First-principles data

an unsupported (110) thin film of polar orthorhombic HfO2 (space group Pmn21) with a thickness of 5 metal-atom layers (indexed on a 3.4 × 5.1 × 3.8 Å cell, bare) was studied in one-shot HSE06 on r²SCAN+rVV10 orbitals and geometries (remark: this method missed its lab check; the k-mesh can miss a band edge), where its E_vac − E_VBM(bulk) averaged over both surfaces equals 7.94 eV.